Calculated properties

We ran r²SCAN+rVV10 on Tl2GeF6 (space group P-3m1) and found that its magnetization M is 0.00 μ_B/atom.
When PbHfS3 (space group R3c) is calculated with r²SCAN+rVV10, the magnetization M is 0.00 μ_B/atom.
We ran r²SCAN+rVV10 on TaO2F (space group Cc) and found that its magnetization M is 0.00 μ_B/atom.
When α-KNO3 (space group Pnma) is calculated with DFT-r2SCAN, the magnetization M is 0.00 μ_B/atom.
When HfCl (space group R-3m) is calculated with rev-vdW-DF2, the magnetization M is 0.00 μ_B/atom.
When actinium tin chloride (Ac2SnCl2) (space group P-3m1) is calculated with r²SCAN+rVV10, the magnetization M is 0.00 μ_B/atom.
When calcium zirconium fluoride (CaZrF6) (space group R-3) is calculated with r²SCAN+rVV10, the magnetization M is 0.00 μ_B/atom.
When sodium lanthanum tin selenide (NaLaSnSe4) (space group P2_1) is calculated with r²SCAN+rVV10, the magnetization M is 0.00 μ_B/atom.
When OsAsP (space group Pmn2_1) is calculated with r²SCAN+rVV10, the magnetization M is 0.00 μ_B/atom.
We ran r²SCAN+rVV10 on cesium barium lutetium sulfide (CsBa2LuS4) (space group Cmmm) and found that its magnetization M is 0.00 μ_B/atom.
When intermetallic Sc2NiCu (space group Fm-3m) is calculated with DFT-PBE, the magnetization M is 0.00 μ_B/atom.
When NdNi4Al (space group Cmmm) is calculated with DFT-r2SCAN (remark: 4f moments left out), the magnetization M is 0.00 μ_B/atom.
When Cr4ZnB4 (space group Immm) is calculated with DFT-r2SCAN, the magnetization M is 0.00 μ_B/atom.
When Sr6N3Br2F (space group P-3m1) is calculated with DFT-r2SCAN, the magnetization M is 0.00 μ_B/atom.
We ran DFT-r2SCAN on YB3C3 (space group Cmme) and found that its magnetization M is 0.00 μ_B/atom.
When lithium silver telluride (LiAgTe2) (space group Pnma) is calculated with r²SCAN+rVV10, the magnetization M is 0.00 μ_B/atom.
We ran DFT-r2SCAN on intermetallic HoMgIn (space group P-62m) (remark: 4f moments left out) and found that its magnetization M is 0.00 μ_B/atom.
We ran DFT-PBEsol on ScZrGe (space group P4/nmm) and found that its magnetization M is 0.00 μ_B/atom.
When Sc2(CN2)3 (space group P6/mmm) is calculated with DFT-r2SCAN, the magnetization M is 0.00 μ_B/atom.
When intermetallic Ra2Hg2Pb (space group Immm) is calculated with r²SCAN+rVV10, the magnetization M is 0.00 μ_B/atom.
When lanthanum iridium arsenide (La2IrAs) (space group R-3m) is calculated with r²SCAN+rVV10, the magnetization M is 0.00 μ_B/atom.
We ran r²SCAN+rVV10 on paratellurite (TeO2) and found that its magnetization M is 0.00 μ_B/atom.
When ThCdAsN (space group P4/nmm) is calculated with DFT-HSE06, the magnetization M is 0.00 μ_B/atom.
When NbO2I (space group Pnma) is calculated with r²SCAN+D4, the magnetization M is 0.00 μ_B/atom.
When intermetallic Ta2Sn (space group Pnma) is calculated with DFT-r2SCAN, the magnetization M is 0.00 μ_B/atom.
When Ba2CuSbF2 (space group P6_3/mmc) is calculated with DFT-r2SCAN, the magnetization M is 0.00 μ_B/atom.
When Te3SeO8 (space group P2_1) is calculated with HSE06+D3, the magnetization M is 0.00 μ_B/atom.
We ran DFT-PBEsol on intermetallic Cs3MgGa8 (space group I-4m2) and found that its magnetization M is 0.00 μ_B/atom.
When Mn3SbN (space group P-4m2) is calculated with DFT-r2SCAN, the magnetization M is 0.00 μ_B/atom.
We ran DFT-PBE on intermetallic LiNbNiZn (space group F-43m) and found that its magnetization M is 0.00 μ_B/atom.
When intermetallic LiOsAl2 (space group P4/mmm) is calculated with DFT-PBEsol, the magnetization M is 0.00 μ_B/atom.
When Rb2LiAlCl6 (space group Fm-3m) is calculated with r²SCAN+rVV10, the magnetization M is 0.00 μ_B/atom.